Simulation summary

formula  space group  case  theory  remark  result
porous organosilicate glass (SiCOH) with a CH3:Si ratio of 2:3 (Si₂₇C₁₈O₄₅H₅₄ model)  -  one triplet O2 molecule, most stable site in a single supercell, center 2.6 Å from the nearest unperturbed host atom, shortest guest–host distance d(O–H) = 2.58 Å, static  r2SCAN+rVV10  the glass is a bond-switching model; the search can miss sites where the gas takes an electron or reacts  net AIM charge on the molecule -0.01 e; on-molecule spin as a fraction of the free-molecule spin (S/S_free) 0.99; molecular bond length 1.225 Å; greatest distance moved by any atom of the glass 0.21 Å; energy cost of deforming the glass 0.01 eV
hydroxylated (1̄11)-oriented monoclinic HfO₂ surface with 2.3 × 10¹⁴ terminal and 2.3 × 10¹⁴ bridging OH per cm²  -  band of the antisymmetric Hf-O stretch of O bonded to two Hf (mixed with the antisymmetric Hf-O stretch of O bonded to three Hf; one mode per cell) at the reacting site after the step (O)2HfCl2* + H2O → (O)2HfCl(OH)* + HCl (earlier: HfCl4 binds at O-H and loses Cl as HCl, then the grafted group loses Cl as HCl to another O-H), 1.3 nm² supercell  GGA-PBEsol  the product may have lower forms  ⟨d⟩ of the stretching bonds 1.904 Å
zinc-blende GaAs  F-43m  N on As's site next to interstitial H, charge +1, atom: Ga with 1 N at 2.07 Å and 3 As at 2.44 to 2.51 Å, 2.1 Å from the defect  r²SCAN  -  Ga Bader charge q (ground state) 0.87 e; defect-induced change in the Bader charge on gallium 0.20 e
ZrHfO₄  Pc, No. 7  F_{O}-Hᵢ complex, polar orthorhombic phase, Hf and Zr in alternate (001) planes, charge +1, spin 1/2, on the O site with 1 Hf and 2 Zr at a mean 2.11 Å, about C1 symmetry, nucleus: Zr with 6 O at 2.10 to 2.40 Å and 1 F at 2.20 Å, with the most spin  HSE  not checked against measurements; this charge is never the stable one  quadrupole interaction constant eQV_zz/h for zirconium-91 21.6 MHz; asymmetry of the EFG tensor 0.43
fluorinated α-Al2O3(0001), with 15.3 F per nm²  -  ligand transfer F* + Hacac → acac* + HF, which hands acac to a top Al atom (originally bonded to 3 O and 3 F), 1.37 nm² cell  RPBE//r2SCAN+rVV10  r2SCAN+rVV10 missed its lab check on barriers; a higher saddle may lie on the way; a lower path may exist; a surface atom is also pulled from its site; the saddle may be that of another motion  E_a from the adsorbed state 1.72 eV; relative energy of the transition state, with the separated reactants as zero 2.02 eV; activation energy of the reverse reaction, measured from the adsorbed products 0.02 eV
H₂O/Ru(101̄0), clean surface  -  associative (non-dissociative) adsorption at 1.09 nm⁻²  r2SCAN+rVV10  this method missed its lab check  ΔE_ads (negative means binding) -0.85 eV
bare monoclinic WO3(001)  -  ordered monolayer of the sulfonic acid C6H6O3S (R-SO3H → RSO3* + H*, R = phenyl, H* on a surface anion)  r2SCAN+rVV10 on rev-vdW-DF2 geometries  this kind of calculation missed its lab check; at one density or more, protons moved, so the layer isn't quite the equation's product  grafting density that minimizes the energy per molecule (candidates 1.84 and 3.69) 3.69 molecules/nm²
bcc-Mo(001)/hcp-Ru(101̄0) interface  -  lower crystal first, 7:6 ratio of surface cells, max. strain 1.5%, 11° between close-packed directions of adjacent crystals  LAK + Landauer transport  the same calculation in r2SCAN missed its lab check; an idealized interface; a lower structure may exist  ASR (area-specific resistance) 1.20 fΩ m²; mean electron reflectance for upward incidence from the lower Mo 57.7 %; ⟨R⟩ for electrons impinging from the top Ru lead 64.4 %; ballistic Landauer conductance per unit area 0.5066 ×10¹⁵ S/m²
gaseous GeI2  -  name: diiodogermylene  ωB97M-V//ωB97X-D3(BJ)  -  cation relaxation energy (E_relaxed − E_neutral geometry) -0.22 eV; change in anion energy upon geometry optimization from the neutral structure -0.27 eV
the reaction Al(CH3CH(CH3)O)(C2H5)2* → Al(CH3CH(CH3)O)(C2H5)* + C2H5* on Al-terminated γ-TiAl(110)  -  -  harmonic transition-state theory on RPBE//rev-vdW-DF2  -  log₁₀ of the forward rate constant k_f (s⁻¹) at 200 °C 11.8; log₁₀ of the forward rate constant k_f (s⁻¹) at 300 °C 12.0; log₁₀ of the forward rate constant k_f (s⁻¹) at 400 °C 12.1; common logarithm of the rate constant of the back reaction in s⁻¹ per site, at 300 °C and unit coverages 8.6; log10 γ at 300 °C, γ = reaction probability per gas-surface collision -3.1
a 4-atom Ag cluster on Si(111), with one CH3 on each top Si atom  -  unreacted with the surface  HSE06+D3(BJ)//r2SCAN+rVV10  the same calculation in r2SCAN+rVV10 missed its lab check; the flat form may be barely stable, or a saddle  energy of the heaped or upright form less the flat-lying form -0.08 eV
amorphous hydrogenated silicon nitride (SiN:H) with 20 atomic percent hydrogen (simulation cell Si₄₄N₆₂H₂₆)  -  reaction Si-N + H2 → Si-H + H-N of one molecule with one Si-N bond, at one 1.78 Å bond selected for low product energy, attacked Si coordinated by 4 N, leaving N by 3 Si, Si–N–Si angles of 124° and 124° to the breaking bond  r2SCAN on r2SCAN+rVV10 geometries  barely checked against measurements; the glass is a bond-switching model; other bonds change too; probably about 0.2 eV too low, to judge by coupled cluster on molecules  energy of the activated complex relative to the free gas and the bare glass 1.37 eV; E_TS − E(lowest state of the molecule beside the bond) 1.20 eV